First-principles data

| Formula | Symmetry | Theory | Magnetic moment per atom [μB per atom] |
|---|---|---|---|
| CaLa3C6 | C2 | r²SCAN | 0.00 |
| LiAlSi2O6 | C2/c | r²SCAN | 0.00 |
| Sc2Mo7Ni | P4/mmm | r²SCAN | 0.00 |
| Al5Ge3 | Pmma | r²SCAN | 0.00 |